Crystal; System; Theory; Remark; E(TS) − E(adsorbed reactants) [eV]; ΔE‡ relative to separated reactants [eV]; Reverse barrier from the adsorbed products [eV]
α-cristobalite SiO2(101) with 4.9 single silanols per nm²; reaction O-H* + AlH3(NMe3) → O-AlH2(NMe3)* + H2 (first ligand exchange), 1.63 nm² cell; rev-vdW-DF2//r²SCAN+rVV10; r2SCAN+rVV10 missed its lab check on barriers; 0.41; -0.33; 1.67